{"compound": "the gas-phase protolysis IrF6 + PH3 → Ir(PH2)F5 + HF", "method": "ωB97X-D3(BJ)", "reacting Ir-F bond length in reactant 1 [Å]": 1.83, "Mayer bond order in reactant 1 of the Ir–F bond involved in the reaction": 0.96, "Hirshfeld charge q_Ir in reactant 1 [e]": 0.87, "d(H–P) of the reacting bond in the second reactant [Å]": 1.42, "MBO(H–P) for the reacting bond in the second reactant": 0.98}
{"compound": "the reactant complex of the gas-phase protolysis Ir(OH)2F4 + H2O → Ir(OH)3F3 + HF", "system": "quartet", "method": "ωB97X-D3(BJ)", "Ir–F separation for the bond that undergoes scission in the reaction [Å]": 1.89, "Mayer bond order of the reaction's scissile Ir–F bond": 0.77, "H–O separation for the bond that undergoes scission in the reaction [Å]": 0.97, "Mayer bond order of the reaction's scissile H–O bond": 0.97, "Ir–O distance (bond formed in the reaction) [Å]": 3.47, "Mayer bond order of the Ir–O bond formed in the reaction": 0.04}